Computed values

1. In10Si2O19 (Pm): r2SCAN meta-GGA net moment 0.00 μB per atom
2. AlSiTe3 (P-31m): r²SCAN+rVV10 density 4.99 g/cm³, energy above competing phases -15 meV/atom, cohesive energy 3.54 eV/atom